Computed values

formula & symmetry & case & method & remark & electron band mass [mₑ] \\
\hline
Sr$_{2}$Y$_{2}$O$_{5}$ & #123 & - & DFT (r2SCAN) & - & 0.40 \\
Pb$_{7}$S$_{6}$Te & #166 & - & DFT-PBEsol & doubtful: the gap is so narrow that the bands may be inverted & 0.12 \\
ordered CBr$_{0.5}$Cl$_{0.5}$ & #15 & - & r2SCAN+D3(BJ) & - & 0.65 \\
Ca$_{3}$YNP$_{2}$ & #71 & -1.5% uniaxial strain along [001] & DFT-PBEsol & - & 0.24 \\
RbScTe2 & P63/mmc & - & LDA (VWN) & - & 0.60 \\
C12H8AgN5O3 & C2 & at 4 GPa & HSE06+D3(BJ) & - & 1.77 \\
ScSbSeTe$_{2}$ & #160 & - & r2SCAN+D3(BJ) & - & 0.97 \\
Li2O8IBr & I-4m2 & - & TPSS & - & 0.84 \\